| crystal | symmetry | case | functional | shortest Ag–N distance around Ag (×3) [Å] | radial force constant k_r between Ag and each of its 3 nearest N neighbours [eV/Å²] | Ag–N distance (4th nearest N atom) [Å] | spring constant along the line from silver to the 4th closest nitrogen atom [eV/Å²] |
|---|---|---|---|---|---|---|---|
| wurtzite AlN | P63mc | Ag on Al's site, charge -2 | r2SCAN | 2.23 | 5.2 | 2.24 | 4.5 |